Computed values

| compound | system | theory | remark | result |
|---|---|---|---|---|
| Zr substituting for Al at the Σ3 (111)[1-10] symmetric tilt grain boundary in CsCl-type NiAl | substituting on the most compressed Al site, one solute atom per 0.57 nm² | r²SCAN | not checked against measurements | segregation energy from a substitutional site in bulk NiAl (negative if bound) 0.15 eV |
| α-quartz silicon dioxide | Sn on the Si site (Sn(Si)), charge -1, spin 1/2, about C1 symmetry, nucleus: O with 1 Si at 1.57 Å and 1 Sn at 1.99 Å, 1.99 Å from the atom with the most spin | r²SCAN on HSE06 geometries | a lower, rearranged state exists; in a test radical the isotropic part was over 25% off the all-electron value | isotropic ¹⁷O hyperfine coupling a -42.8 MHz; axial ¹⁷O hyperfine coupling b (A∥ = a + 2b) -2.89 MHz |